formula; case; functional; remark; result
a 5-atom Ag cluster on bare TiN(111), ending in Ti; lowest flat-lying form; PBEsol; the slab's magnetism may be an artefact; "minimum Ag-Ag interatomic distance in the cluster 2.91 angstrom; shortest bond length to surface Ti 2.72 angstrom; Bader net charge on the supported cluster (positive = electron-deficient) -2.75 e; cluster net spin magnetic moment from Hirshfeld analysis 0.0 μ_B; metal–support adhesion energy of the whole cluster, with the free cluster held in its adsorbed shape (positive if bound) 10.49 eV"
Ag4 cluster adsorbed on clean NiAl(110); most stable isomer lying flat on the surface; r2SCAN+rVV10; -; "minimum Ag-Ag interatomic distance in the cluster 2.85 angstrom; shortest bond length to surface Al 2.59 angstrom; Bader net charge on the supported cluster (positive = electron-deficient) -0.93 e; cluster net spin magnetic moment from Hirshfeld analysis 0.0 μ_B; metal–support adhesion energy of the whole cluster, with the free cluster held in its adsorbed shape (positive if bound) 7.98 eV"
Ag2 cluster adsorbed on the bare (100) surface of distorted cubic TaN; most stable isomer lying flat on the surface; PBEsol; a soft, vacancy-free slab, unlike the real crystal; "minimum Ag-Ag interatomic distance in the cluster 2.73 angstrom; shortest bond length to surface N 2.82 angstrom; Bader net charge on the supported cluster (positive = electron-deficient) -0.56 e; cluster net spin magnetic moment from Hirshfeld analysis 0.0 μ_B; metal–support adhesion energy of the whole cluster, with the free cluster held in its adsorbed shape (positive if bound) 2.43 eV"
Ag3 adsorbed on single-layer 1T-HfS₂; most stable isomer lying flat on the surface; r2SCAN+rVV10; -; "minimum Ag-Ag interatomic distance in the cluster 2.66 angstrom; shortest bond length to surface S 2.51 angstrom; Bader net charge on the supported cluster (positive = electron-deficient) 0.67 e; cluster net spin magnetic moment from Hirshfeld analysis 0.0 μ_B; metal–support adhesion energy of the whole cluster, with the free cluster held in its adsorbed shape (positive if bound) 2.47 eV"
a 4-atom Ag cluster on Mo(110); lowest heaped or upright form; r2SCAN+rVV10; -; "minimum Ag-Ag interatomic distance in the cluster 2.72 angstrom; shortest bond length to surface Mo 2.75 angstrom; Bader net charge on the supported cluster (positive = electron-deficient) -0.70 e; cluster net spin magnetic moment from Hirshfeld analysis 0.0 μ_B; metal–support adhesion energy of the whole cluster, with the free cluster held in its adsorbed shape (positive if bound) 7.69 eV"
Ag 2-mer on monolayer hexagonal BN; lowest-energy 3D or upright configuration; r2SCAN+rVV10; -; "minimum Ag-Ag interatomic distance in the cluster 2.52 angstrom; shortest bond length to surface N 2.44 angstrom; Bader net charge on the supported cluster (positive = electron-deficient) -0.04 e; cluster net spin magnetic moment from Hirshfeld analysis 0.0 μ_B; metal–support adhesion energy of the whole cluster, with the free cluster held in its adsorbed shape (positive if bound) 0.59 eV"
Ag2 cluster adsorbed on clean MgO(100); most stable isomer lying flat on the surface; r2SCAN+rVV10; -; "minimum Ag-Ag interatomic distance in the cluster 2.57 angstrom; shortest bond length to surface O 2.60 angstrom; Bader net charge on the supported cluster (positive = electron-deficient) -0.14 e; cluster net spin magnetic moment from Hirshfeld analysis 0.0 μ_B; metal–support adhesion energy of the whole cluster, with the free cluster held in its adsorbed shape (positive if bound) 1.04 eV"
5-atom silver cluster on the (100) surface of copper; lowest-energy 3D or upright configuration; r2SCAN+rVV10; -; "minimum Ag-Ag interatomic distance in the cluster 2.76 angstrom; shortest bond length to surface Cu 2.54 angstrom; Bader net charge on the supported cluster (positive = electron-deficient) -0.18 e; cluster net spin magnetic moment from Hirshfeld analysis 0.0 μ_B; metal–support adhesion energy of the whole cluster, with the free cluster held in its adsorbed shape (positive if bound) 8.29 eV"
Ag2 cluster adsorbed on clean GaN(10-10); most stable isomer lying flat on the surface; r2SCAN+rVV10; -; "minimum Ag-Ag interatomic distance in the cluster 2.65 angstrom; shortest bond length to surface N 2.29 angstrom; Bader net charge on the supported cluster (positive = electron-deficient) 0.18 e; cluster net spin magnetic moment from Hirshfeld analysis 0.0 μ_B; metal–support adhesion energy of the whole cluster, with the free cluster held in its adsorbed shape (positive if bound) 2.69 eV"
a 6-atom Ag cluster on monolayer WS2; lowest flat-lying form; r2SCAN+rVV10; the flat form isn't level; "minimum Ag-Ag interatomic distance in the cluster 2.66 angstrom; shortest bond length to surface S 2.57 angstrom; Bader net charge on the supported cluster (positive = electron-deficient) 0.32 e; cluster net spin magnetic moment from Hirshfeld analysis 0.0 μ_B; metal–support adhesion energy of the whole cluster, with the free cluster held in its adsorbed shape (positive if bound) 2.03 eV"
a 3-atom Ag cluster on Ta(110); lowest flat-lying form; r2SCAN+rVV10; -; "minimum Ag-Ag interatomic distance in the cluster 2.91 angstrom; shortest bond length to surface Ta 2.76 angstrom; Bader net charge on the supported cluster (positive = electron-deficient) -1.20 e; cluster net spin magnetic moment from Hirshfeld analysis 0.0 μ_B; metal–support adhesion energy of the whole cluster, with the free cluster held in its adsorbed shape (positive if bound) 8.09 eV"
a 2-atom Ag cluster on bare monoclinic HfO2(-111); lowest flat-lying form; r2SCAN+rVV10; -; "minimum Ag-Ag interatomic distance in the cluster 2.59 angstrom; shortest bond length to surface O 2.23 angstrom; Bader net charge on the supported cluster (positive = electron-deficient) 0.06 e; cluster net spin magnetic moment from Hirshfeld analysis 0.0 μ_B; metal–support adhesion energy of the whole cluster, with the free cluster held in its adsorbed shape (positive if bound) 1.89 eV"
Ag_5 cluster supported on a MoS₂ monolayer; lowest-energy 3D or upright configuration; r2SCAN+rVV10; the program warned about an electronic state; "minimum Ag-Ag interatomic distance in the cluster 2.67 angstrom; shortest bond length to surface S 2.54 angstrom; Bader net charge on the supported cluster (positive = electron-deficient) 0.54 e; cluster net spin magnetic moment from Hirshfeld analysis 0.5 μ_B; metal–support adhesion energy of the whole cluster, with the free cluster held in its adsorbed shape (positive if bound) 2.38 eV"
Ag 5-mer on clean Si(100) reconstructed p(2×2) with buckled dimers; lowest-energy 3D or upright configuration; r2SCAN+rVV10; -; "minimum Ag-Ag interatomic distance in the cluster 2.66 angstrom; shortest bond length to surface Si 2.46 angstrom; Bader net charge on the supported cluster (positive = electron-deficient) -0.02 e; cluster net spin magnetic moment from Hirshfeld analysis 0.0 μ_B; metal–support adhesion energy of the whole cluster, with the free cluster held in its adsorbed shape (positive if bound) 8.46 eV"
Ag5 cluster adsorbed on clean InP(110); most stable isomer lying flat on the surface; r2SCAN+rVV10; "may include a change of the surface itself; the flat form isn't level"; "minimum Ag-Ag interatomic distance in the cluster 2.68 angstrom; shortest bond length to surface P 2.41 angstrom; Bader net charge on the supported cluster (positive = electron-deficient) 0.22 e; cluster net spin magnetic moment from Hirshfeld analysis 0.0 μ_B; metal–support adhesion energy of the whole cluster, with the free cluster held in its adsorbed shape (positive if bound) 5.38 eV"
a 2-atom Ag cluster on bare NiSi(010), in the setting Pnma, whose b is the shortest axis; lowest form found, including any reaction with the surface; r2SCAN+rVV10; "may include a change of the surface itself; it reacts with the surface, and a lower structure may well be missing; the thin slab distorts; the surface is metastable, as it has a lower form"; "minimum Ag-Ag interatomic distance in the cluster 2.93 angstrom; shortest bond length to surface Si 2.47 angstrom; Bader net charge on the supported cluster (positive = electron-deficient) -0.08 e; cluster net spin magnetic moment from Hirshfeld analysis 0.0 μ_B; metal–support adhesion energy of the whole cluster, with the free cluster held in its adsorbed shape (positive if bound) 4.87 eV"